PET-MAD-S 1.6+D3(BJ) (machine-learned potential) gives HfZr2S3Se3 [R3] (-1% uniaxial strain along [11-20]) an E(ε) − E(0) of 0.850 meV atom⁻¹ and a tension-positive uniaxial stress of -1.212 GPa.
PET-OMat-S (machine-learned potential) predicts that Bi5InSr2 [Cmmm] (+2.25% shear strain between [100] and [010]) has an E(ε) − E(0) of 0.776 meV atom⁻¹ and a σ_shear of 0.345 GPa.
HSE06+D3(BJ) gives InSbSe2Te [P3m1] a calculated band gap of 0.2 eV.
LDA predicts that TlWCl6 [F-43m] has a cell volume per atom of 25 Å^3/atom.
r2SCAN+SOC gives MoW5Ta [Fmm2] (-4.5% biaxial strain in the (001) plane) a calculated band gap of 0.0 eV.
PET-OMAD-S (machine-learned potential) predicts that GePb11 [P31m] (remark: without LO-TO splitting) has a highest phonon wavenumber at q = 0 (without LO–TO splitting) of 164 1/cm.
HSE06 predicts that Ruddlesden–Popper Ta2SrK2O7 (-3% uniaxial strain along [110], other dimensions held) has a calculated direct band gap of 4.147 eV, a harmonic mean of the directional hole effective masses of 1.905 m₀, an E(ε) − E(0) of 11.17 meV atom⁻¹ and a tension-positive uniaxial stress of -8.508 GPa.
PET-OMAD-S+D3(BJ) (machine-learned potential) predicts that C14H12N2O4 [P-1] (+1.6% biaxial strain in the (001) plane, other dimensions held) has an E(ε) − E(0) of 0.822 meV atom⁻¹ and an average in-plane stress (σ_xx + σ_yy)/2 (tensile > 0) of 0.874 GPa.